Computed values

[r²SCAN+rVV10] fluorinated wurtzite ZnO(10-10) slab, 11.9 F per nm², surface Zn atom (bonded to 2 O and 3 F; 2.5 Å below the adsorbate-free surface's top heavy atom) beside reacted InMe3 (split into C2H6In (on F and O) and CH3 (on Zn)), adsorption density 0.75 nm⁻² (remark: the surface is metastable, as it has a lower form; other products may be lower): smallest bonded Zn–O distance = 1.94 Å, longest Zn-O bond distance = 2.07 Å, smallest bonded Zn–F distance = 2.01 Å, longest Zn-F bond distance = 2.07 Å